Relaxed structures from a DFT study of Ir on Mo's site at the 1/2⟨111⟩ 71° mixed dislocation in Mo (Im-3m)

They can include metastable forms and reference structures, such as a clean host or a free molecule. Learned potentials proposed many of the starting structures, and made any amorphous part.

The defect in the dipole's cell (IrMo608), relaxed in PBEsol with the first 414 atoms held:
609
Lattice="37.2058 0 -0.4518 1.2365 31.0146 0.4354 0 0 8.1315" pbc="T T T"
Mo 36.503 13.11 -0.17
Mo 25.064 1.937 -0.149
Mo 32.927 1.933 -0.083
Mo 28.993 4.07 -0.117
Mo 36.82 4.25 -0.085
Mo 21.181 4.267 -0.144
Mo 25.13 6.333 -0.12
Mo 32.86 6.316 -0.112
Mo 17.371 6.608 -0.111
Mo 28.992 8.49 -0.117
Mo 36.648 8.634 -0.127
Mo 21.357 8.67 -0.1
Mo 32.789 10.741 -0.128
Mo 25.204 10.775 -0.101
Mo 21.506 13.174 -0.055
Mo 13.905 9.036 0.001
Mo 17.725 11.089 -0.047
Mo 14.124 13.567 0.037
Mo 17.855 15.637 0.018
Mo 10.41 11.468 0.111
Mo 10.399 15.875 0.106
Mo 6.924 9.01 0.228
Mo 6.688 13.537 0.182
Mo 2.95 15.581 0.2
Mo 22.271 30.952 0.219
Mo 3.434 6.584 0.337
Mo 3.089 11.046 0.273
Mo 3.693 2.279 0.429
Mo 7.634 4.643 0.438
Mo 38.205 30.953 0.424
Mo 7.77 0.3 0.521
Mo 15.705 0.194 0.643
Mo 11.747 2.535 0.604
Mo 19.779 2.158 0.719
Mo 15.888 4.507 0.737
Mo 11.963 6.821 0.708
Mo 27.685 1.873 0.775
Mo 35.569 2.031 0.842
Mo 31.592 4.093 0.797
Mo 23.794 4.17 0.767
Mo 27.705 6.286 0.785
Mo 35.445 6.386 0.794
Mo 19.969 6.503 0.786
Mo 31.546 8.502 0.784
Mo 23.896 8.584 0.795
Mo 16.336 8.886 0.841
Mo 27.727 10.72 0.792
Mo 35.31 10.815 0.764
Mo 20.198 10.967 0.831
Mo 16.582 13.432 0.902
Mo 5.072 28.987 0.946
Mo 9.275 9.206 1.041
Mo 12.848 11.391 0.952
Mo 9.16 13.642 1.036
Mo 12.898 15.846 0.98
Mo 16.654 17.957 0.961
Mo 9.136 18.08 1.014
Mo 5.331 20.204 1.024
Mo 12.914 20.298 0.997
Mo 16.745 22.435 0.993
Mo 9.094 22.517 1.004
Mo 5.196 24.632 0.994
Mo 12.935 24.733 1.003
Mo 16.847 26.849 1.021
Mo 9.049 26.926 0.991
Mo 12.955 29.146 1.013
Mo 5.542 11.198 1.137
Mo 5.418 15.718 1.07
Mo 6.079 6.699 1.244
Mo 1.978 8.735 1.219
Mo 1.771 13.242 1.159
Mo 2.253 4.361 1.279
Mo 2.436 0.066 1.365
Mo 6.379 2.417 1.367
Mo 10.411 0.344 1.469
Mo 10.405 4.759 1.465
Mo 18.37 0.067 1.57
Mo 22.428 2.039 1.639
Mo 14.434 2.425 1.569
Mo 30.302 1.872 1.702
Mo 26.396 4.1 1.68
Mo 34.199 4.157 1.712
Mo 18.549 4.379 1.656
Mo 30.28 6.28 1.691
Mo 22.553 6.41 1.687
Mo 14.726 6.717 1.691
Mo 26.442 8.519 1.693
Mo 34.1 8.553 1.686
Mo 18.83 8.77 1.719
Mo 30.258 10.707 1.687
Mo 22.694 10.862 1.719
Mo 15.277 11.234 1.798
Mo 19.039 13.299 1.776
Mo 11.562 9.219 1.891
Mo 11.65 13.653 1.893
Mo 7.902 15.827 1.942
Mo 15.384 15.757 1.855
Mo 11.649 18.09 1.903
Mo 15.437 20.244 1.889
Mo 7.852 20.278 1.916
Mo 3.993 22.384 1.915
Mo 11.648 22.529 1.905
Mo 7.78 24.703 1.9
Mo 15.511 24.686 1.909
Mo 3.821 26.769 1.873
Mo 11.648 26.949 1.905
Mo 7.714 29.086 1.871
Mo 15.577 29.082 1.937
Mo 7.973 11.368 1.982
Mo 4.231 13.387 2.03
Mo 4.138 17.908 1.959
Mo 0.83 6.478 2.149
Mo 4.482 8.855 2.097
Mo 0.609 10.919 2.105
Mo 1.02 2.149 2.216
Mo 4.919 4.491 2.198
Mo 8.834 6.815 2.218
Mo 35.532 30.827 2.206
Mo 5.109 0.192 2.293
Mo 9.07 2.532 2.331
Mo 13.05 0.301 2.416
Mo 17.114 2.289 2.507
Mo 13.177 4.653 2.495
Mo 36.503 13.11 2.54
Mo 25.064 1.937 2.562
Mo 32.927 1.933 2.628
Mo 28.993 4.07 2.593
Mo 36.82 4.25 2.625
Mo 21.181 4.267 2.567
Mo 25.13 6.333 2.59
Mo 32.86 6.316 2.599
Mo 17.371 6.608 2.6
Mo 28.992 8.49 2.594
Mo 36.648 8.634 2.584
Mo 21.357 8.67 2.61
Mo 32.789 10.741 2.583
Mo 25.204 10.775 2.61
Mo 13.905 9.036 2.712
Mo 17.725 11.089 2.663
Mo 21.506 13.174 2.656
Mo 14.124 13.567 2.748
Mo 17.855 15.637 2.729
Mo 2.414 28.87 2.735
Mo 10.41 11.467 2.822
Mo 10.399 15.875 2.816
Mo 6.629 18.014 2.839
Mo 14.158 18.044 2.789
Mo 2.826 20.1 2.846
Mo 17.947 20.157 2.78
Mo 10.383 20.311 2.812
Mo 6.541 22.465 2.813
Mo 14.199 22.5 2.805
Mo 2.604 24.541 2.802
Mo 18.088 24.609 2.811
Mo 10.36 24.739 2.807
Mo 6.441 26.862 2.786
Mo 14.244 26.919 2.819
Mo 10.339 29.147 2.796
Mo 6.924 9.01 2.939
Mo 6.688 13.537 2.893
Mo 2.95 15.581 2.911
Mo 18.212 28.98 2.86
Mo 22.271 30.952 2.93
Mo 3.434 6.584 3.047
Mo 3.089 11.046 2.983
Mo 3.693 2.279 3.139
Mo 7.634 4.643 3.148
Mo 38.205 30.953 3.135
Mo 7.77 0.3 3.232
Mo 11.747 2.535 3.315
Mo 15.705 0.194 3.353
Mo 19.779 2.158 3.43
Mo 15.888 4.507 3.448
Mo 11.963 6.821 3.419
Mo 27.685 1.873 3.485
Mo 31.592 4.093 3.508
Mo 23.794 4.17 3.477
Mo 27.705 6.286 3.495
Mo 35.445 6.386 3.505
Mo 19.969 6.503 3.497
Mo 31.546 8.502 3.495
Mo 23.896 8.584 3.505
Mo 27.727 10.72 3.502
Mo 35.31 10.815 3.475
Mo 20.198 10.967 3.542
Mo 35.569 2.031 3.553
Mo 16.336 8.886 3.552
Mo 16.582 13.432 3.612
Mo 12.848 11.391 3.662
Mo 9.16 13.642 3.746
Mo 12.898 15.846 3.691
Mo 16.654 17.957 3.672
Mo 9.136 18.08 3.725
Mo 5.331 20.204 3.735
Mo 12.914 20.298 3.707
Mo 16.745 22.435 3.704
Mo 9.094 22.517 3.714
Mo 5.196 24.632 3.704
Mo 12.935 24.733 3.714
Mo 16.847 26.849 3.732
Mo 9.049 26.926 3.701
Mo 5.072 28.987 3.657
Mo 12.955 29.146 3.724
Mo 9.274 9.205 3.752
Mo 5.542 11.198 3.848
Mo 5.418 15.718 3.78
Mo 1.978 8.735 3.929
Mo 1.771 13.242 3.869
Mo 2.253 4.361 3.99
Mo 6.079 6.699 3.954
Mo 2.436 0.066 4.075
Mo 6.379 2.417 4.078
Mo 10.411 0.344 4.179
Mo 10.405 4.759 4.176
Mo 18.37 0.067 4.28
Mo 22.428 2.039 4.349
Mo 14.434 2.425 4.279
Mo 30.302 1.872 4.413
Mo 26.396 4.1 4.39
Mo 34.199 4.157 4.423
Mo 18.549 4.379 4.367
Mo 30.28 6.28 4.402
Mo 22.553 6.41 4.398
Mo 14.726 6.717 4.402
Mo 26.442 8.519 4.404
Mo 34.1 8.553 4.396
Mo 18.83 8.77 4.429
Mo 30.258 10.707 4.397
Mo 22.694 10.862 4.429
Mo 15.277 11.234 4.509
Mo 19.039 13.299 4.487
Mo 11.562 9.219 4.602
Mo 11.65 13.653 4.603
Mo 15.384 15.757 4.565
Mo 11.649 18.09 4.613
Mo 15.437 20.244 4.6
Mo 7.852 20.278 4.627
Mo 3.993 22.384 4.626
Mo 11.648 22.529 4.616
Mo 7.78 24.703 4.61
Mo 15.511 24.686 4.619
Mo 3.821 26.769 4.584
Mo 11.648 26.949 4.616
Mo 7.714 29.086 4.581
Mo 15.577 29.082 4.647
Mo 7.973 11.368 4.693
Mo 4.231 13.387 4.741
Mo 7.902 15.827 4.653
Mo 4.138 17.908 4.669
Mo 4.482 8.855 4.808
Mo 0.609 10.919 4.816
Mo 1.02 2.149 4.926
Mo 4.919 4.491 4.909
Mo 0.83 6.478 4.86
Mo 8.834 6.815 4.928
Mo 35.532 30.827 4.917
Mo 5.109 0.192 5.004
Mo 9.07 2.532 5.041
Mo 13.05 0.301 5.126
Mo 17.114 2.289 5.218
Mo 13.177 4.653 5.205
Mo 25.064 1.937 5.272
Mo 32.927 1.933 5.338
Mo 28.993 4.07 5.304
Mo 36.82 4.25 5.336
Mo 21.181 4.267 5.277
Mo 25.13 6.333 5.301
Mo 32.86 6.316 5.309
Mo 17.371 6.608 5.31
Mo 28.992 8.49 5.304
Mo 36.648 8.634 5.294
Mo 21.357 8.67 5.321
Mo 32.788 10.741 5.293
Mo 25.204 10.775 5.32
Mo 36.503 13.11 5.251
Mo 13.905 9.036 5.422
Mo 17.725 11.089 5.374
Mo 21.506 13.174 5.366
Mo 17.855 15.637 5.439
Mo 2.414 28.87 5.445
Mo 10.41 11.467 5.532
Mo 14.124 13.567 5.459
Mo 10.399 15.875 5.527
Mo 14.158 18.044 5.5
Mo 17.947 20.157 5.49
Mo 10.383 20.311 5.522
Mo 6.541 22.465 5.524
Mo 14.199 22.5 5.516
Mo 2.604 24.541 5.512
Mo 18.088 24.609 5.522
Mo 10.36 24.739 5.518
Mo 6.441 26.862 5.497
Mo 14.244 26.919 5.529
Mo 10.339 29.147 5.507
Mo 6.924 9.01 5.649
Mo 6.688 13.537 5.603
Mo 2.95 15.581 5.621
Mo 6.629 18.014 5.55
Mo 2.826 20.1 5.556
Mo 18.212 28.98 5.57
Mo 22.271 30.952 5.64
Mo 3.089 11.046 5.694
Mo 3.693 2.279 5.85
Mo 3.434 6.584 5.758
Mo 38.205 30.953 5.845
Mo 7.77 0.3 5.942
Mo 7.634 4.642 5.859
Mo 11.747 2.535 6.025
Mo 15.705 0.194 6.064
Mo 19.779 2.158 6.14
Mo 11.963 6.821 6.129
Mo 27.685 1.873 6.196
Mo 31.592 4.093 6.218
Mo 23.794 4.17 6.188
Mo 15.888 4.507 6.158
Mo 27.705 6.286 6.206
Mo 35.445 6.386 6.215
Mo 19.969 6.503 6.207
Mo 31.546 8.502 6.205
Mo 23.896 8.584 6.216
Mo 27.727 10.72 6.213
Mo 35.31 10.815 6.185
Mo 35.569 2.031 6.263
Mo 16.336 8.886 6.262
Mo 20.198 10.967 6.252
Mo 16.582 13.432 6.323
Mo 12.848 11.39 6.373
Mo 12.898 15.846 6.401
Mo 16.654 17.957 6.382
Mo 9.136 18.08 6.435
Mo 5.331 20.204 6.445
Mo 12.914 20.298 6.418
Mo 16.745 22.435 6.415
Mo 9.094 22.517 6.425
Mo 5.196 24.632 6.415
Mo 12.935 24.733 6.424
Mo 16.847 26.849 6.442
Mo 9.049 26.926 6.412
Mo 5.072 28.987 6.367
Mo 12.955 29.146 6.434
Mo 9.274 9.206 6.463
Mo 9.16 13.642 6.457
Mo 5.418 15.718 6.491
Mo 1.978 8.735 6.64
Mo 5.542 11.198 6.558
Mo 1.771 13.242 6.58
Mo 2.253 4.361 6.7
Mo 6.079 6.699 6.665
Mo 2.436 0.066 6.786
Mo 6.379 2.417 6.789
Mo 10.411 0.344 6.89
Mo 10.405 4.758 6.887
Mo 18.37 0.067 6.991
Mo 14.434 2.425 6.99
Mo 30.302 1.872 7.124
Mo 22.428 2.039 7.06
Mo 26.396 4.1 7.101
Mo 34.199 4.157 7.134
Mo 18.549 4.379 7.078
Mo 30.28 6.28 7.113
Mo 22.553 6.41 7.109
Mo 14.726 6.717 7.113
Mo 26.442 8.519 7.115
Mo 34.1 8.553 7.107
Mo 18.83 8.77 7.14
Mo 30.258 10.707 7.108
Mo 22.694 10.862 7.14
Mo 15.277 11.234 7.22
Mo 19.039 13.299 7.198
Mo 11.562 9.219 7.313
Mo 11.65 13.653 7.314
Mo 15.384 15.757 7.276
Mo 11.649 18.09 7.324
Mo 15.437 20.244 7.311
Mo 7.852 20.278 7.338
Mo 3.993 22.384 7.337
Mo 11.648 22.529 7.327
Mo 7.78 24.703 7.321
Mo 15.511 24.686 7.33
Mo 3.821 26.769 7.295
Mo 11.648 26.949 7.327
Mo 7.714 29.086 7.292
Mo 7.973 11.368 7.404
Mo 7.902 15.827 7.364
Mo 4.138 17.908 7.38
Mo 15.577 29.082 7.358
Mo 4.482 8.855 7.519
Mo 0.609 10.919 7.527
Mo 4.231 13.387 7.452
Mo 1.02 2.149 7.637
Mo 4.919 4.491 7.62
Mo 0.83 6.478 7.571
Mo 8.834 6.815 7.639
Mo 35.532 30.827 7.627
Mo 5.109 0.192 7.715
Mo 13.05 0.301 7.837
Mo 9.07 2.532 7.752
Mo 17.114 2.289 7.929
Mo 13.177 4.653 7.916
Mo 14.158 18.044 8.211
Mo 17.947 20.157 8.201
Mo 10.383 20.311 8.233
Mo 6.541 22.465 8.235
Mo 14.199 22.5 8.227
Mo 2.604 24.541 8.223
Mo 18.088 24.609 8.233
Mo 10.36 24.739 8.229
Mo 6.441 26.862 8.208
Mo 14.244 26.919 8.24
Mo 2.414 28.87 8.156
Mo 10.339 29.147 8.218
Mo 6.629 18.014 8.261
Mo 2.826 20.1 8.267
Mo 18.212 28.98 8.281
Mo 32.738 15.198 -0.157
Mo 28.993 12.93 -0.116
Mo 25.255 15.256 -0.071
Mo 21.599 17.717 0.008
Mo 21.805 22.249 0.065
Mo 25.932 24.284 0.093
Mo 22.099 26.638 0.131
Mo 26.216 28.582 0.226
Mo 30.263 26.254 0.344
Mo 30.23 30.674 0.325
Mo 34.268 28.608 0.427
Mo 35.088 19.831 0.649
Mo 34.581 24.327 0.553
Mo 35.22 15.307 0.717
Mo 31.477 17.386 0.747
Mo 31.505 12.941 0.773
Mo 23.987 13.061 0.825
Mo 27.743 15.171 0.804
Mo 27.77 19.606 0.839
Mo 31.348 21.878 0.751
Mo 20.319 15.508 0.893
Mo 24.055 17.582 0.879
Mo 24.297 22.126 0.93
Mo 20.44 20.05 0.954
Mo 1.453 22.283 1.023
Mo 20.674 24.516 0.999
Mo 1.185 26.658 0.962
Mo 1.662 17.778 1.082
Mo 24.769 26.499 1.052
Mo 20.865 28.859 1.069
Mo 24.939 30.819 1.148
Mo 28.819 24.186 1.151
Mo 28.9 28.474 1.197
Mo 32.872 30.721 1.271
Mo 33.022 26.388 1.368
Mo 36.952 28.743 1.362
Mo 37.546 19.976 1.516
Mo 37.212 24.436 1.453
Mo 37.69 15.44 1.588
Mo 33.947 17.495 1.603
Mo 33.7 22.023 1.561
Mo 26.483 12.973 1.708
Mo 34.011 13.008 1.659
Mo 30.242 15.149 1.679
Mo 26.506 17.432 1.748
Mo 30.215 19.577 1.652
Mo 26.746 21.962 1.722
Mo 22.783 15.378 1.767
Mo 19.133 17.844 1.841
Mo 22.912 19.926 1.828
Mo 19.283 22.35 1.887
Mo 23.279 24.408 1.893
Mo 19.462 26.752 1.931
Mo 27.483 26.345 2.021
Mo 23.535 28.724 1.993
Mo 27.592 30.713 2.088
Mo 31.578 28.49 2.179
Mo 31.822 24.208 2.314
Mo 35.729 26.532 2.307
Mo 36.147 22.168 2.404
Mo 36.405 17.638 2.468
Mo 32.653 19.674 2.507
Mo 28.992 12.93 2.595
Mo 32.738 15.2 2.554
Mo 25.256 15.259 2.641
Mo 28.989 17.37 2.597
Mo 29.059 21.816 2.595
Mo 21.6 17.717 2.719
Mo 25.356 19.778 2.688
Mo 21.807 22.249 2.774
Mo 25.942 24.288 2.801
Mo 22.098 26.638 2.84
Mo 26.217 28.579 2.939
Mo 30.229 30.674 3.036
Mo 30.259 26.268 3.062
Mo 34.267 28.607 3.138
Mo 34.571 24.323 3.261
Mo 35.221 15.306 3.427
Mo 35.087 19.832 3.361
Mo 31.505 12.942 3.483
Mo 23.987 13.06 3.536
Mo 27.741 15.168 3.516
Mo 31.474 17.394 3.452
Mo 27.786 19.622 3.535
Mo 31.335 21.818 3.47
Mo 20.319 15.508 3.603
Mo 24.056 17.58 3.591
Mo 24.31 22.128 3.632
Mo 20.44 20.051 3.664
Mo 1.456 22.283 3.733
Mo 20.674 24.516 3.708
Mo 1.185 26.658 3.673
Mo 1.661 17.778 3.792
Mo 28.732 24.202 3.848
Mo 24.767 26.5 3.762
Mo 20.866 28.859 3.779
Mo 28.901 28.476 3.907
Mo 24.94 30.818 3.858
Mo 32.873 30.722 3.982
Mo 33.018 26.382 4.076
Mo 36.952 28.743 4.072
Mo 37.546 19.975 4.226
Mo 37.211 24.435 4.164
Mo 37.689 15.44 4.298
Mo 33.946 17.493 4.312
Mo 33.69 22.022 4.278
Mo 26.484 12.975 4.419
Mo 34.011 13.009 4.369
Mo 30.242 15.147 4.387
Mo 30.218 19.563 4.375
Mo 22.784 15.379 4.478
Mo 26.518 17.454 4.458
Mo 22.91 19.927 4.537
Mo 26.725 21.963 4.461
Mo 19.134 17.843 4.552
Mo 19.283 22.349 4.596
Mo 23.276 24.41 4.602
Mo 19.462 26.752 4.641
Mo 27.495 26.342 4.742
Mo 23.534 28.724 4.704
Mo 27.594 30.712 4.8
Mo 31.577 28.491 4.889
Mo 31.834 24.198 5.023
Mo 35.732 26.532 5.015
Mo 36.152 22.166 5.112
Mo 36.404 17.638 5.178
Mo 32.653 19.669 5.226
Mo 28.992 12.929 5.305
Mo 32.738 15.2 5.263
Mo 28.991 17.367 5.31
Mo 29.039 21.778 5.295
Mo 25.255 15.258 5.35
Mo 21.599 17.718 5.429
Mo 25.355 19.776 5.398
Mo 21.809 22.249 5.483
Mo 25.935 24.302 5.511
Mo 22.099 26.637 5.551
Mo 26.219 28.579 5.65
Mo 30.23 30.673 5.746
Mo 30.255 26.25 5.773
Mo 34.267 28.606 5.847
Mo 34.576 24.324 5.97
Mo 35.221 15.306 6.137
Mo 35.085 19.83 6.071
Mo 31.506 12.941 6.194
Mo 23.987 13.061 6.246
Mo 27.742 15.172 6.224
Mo 31.484 17.372 6.163
Mo 31.307 21.833 6.204
Mo 20.319 15.508 6.314
Mo 24.056 17.581 6.301
Mo 27.787 19.632 6.263
Mo 24.28 22.126 6.345
Mo 20.439 20.051 6.374
Mo 1.454 22.283 6.443
Mo 20.672 24.516 6.419
Mo 1.185 26.658 6.383
Mo 1.662 17.778 6.503
Mo 24.769 26.5 6.475
Mo 20.865 28.859 6.49
Mo 28.74 24.126 6.57
Mo 28.903 28.472 6.619
Mo 24.939 30.82 6.569
Mo 32.872 30.721 6.692
Mo 33.026 26.39 6.782
Mo 36.952 28.743 6.783
Mo 37.546 19.975 6.936
Mo 37.211 24.435 6.875
Mo 37.689 15.44 7.008
Mo 33.947 17.495 7.026
Mo 33.694 22.021 6.979
Mo 26.484 12.974 7.129
Mo 34.011 13.008 7.08
Mo 30.242 15.147 7.1
Mo 30.23 19.537 7.077
Mo 22.783 15.379 7.188
Mo 26.514 17.447 7.164
Mo 22.908 19.925 7.248
Mo 26.674 21.986 7.154
Mo 19.134 17.843 7.263
Mo 19.285 22.349 7.307
Mo 23.273 24.412 7.315
Mo 19.462 26.752 7.352
Mo 23.535 28.724 7.414
Mo 27.499 26.325 7.452
Mo 27.593 30.712 7.509
Mo 31.577 28.49 7.6
Mo 31.883 24.221 7.723
Mo 35.731 26.533 7.726
Mo 36.152 22.167 7.823
Mo 36.405 17.638 7.889
Mo 32.649 19.677 7.938
Mo 28.989 17.365 8.021
Ir 29.019 21.734 8.011
Mo 25.354 19.777 8.106
